- SiO2 film on the Si(001) substrate in model 2, Si dangling bond (backed by three Si, a model of the Pb1 centre) (charge 0; spin moment 1 μB; 1.1 Å into the Si from the interface; nearest its centre are Si at 0.0 Å, Si at 2.3 Å and Si at 2.3 Å) in a stack: PBEsol on HSE06 geometries (remark: atoms' shifts narrowly missed their lab check; one small model of the interface) initial-state Si 2p BE with the defect minus that without it, for one atom 0.0 Å from the defect center 0.21 eV, defect-induced initial-state Si 2p binding-energy shift for one atom 2.3 Å from the defect center (lower-valued of 2 site types at that distance) 0.02 eV, initial-state Si 2p core-level shift (CLS) in binding energy due to the defect for a single atom at 2.3 Å from its centre (higher in value of 2 inequivalent sites there) 0.13 eV, initial-state Si 2p BE with the defect minus that without it, for one atom 2.4 Å from the defect center -0.02 eV, initial-state O 1s BE with the defect minus that without it, for one atom 3.2 Å from the defect center 0.07 eV, initial-state O 1s BE with the defect minus that without it, for one atom 3.3 Å from the defect center 0.00 eV